Simulation summary

Sr4Ga8Ge15(110) surface (space group I-42m)
functional: r²SCAN+rVV10
E_vac − E_VBM: 4.30 eV

CuBe2BS4(010) surface (space group Pmn2_1)
functional: r²SCAN+rVV10
E_vac − E_VBM: 5.92 eV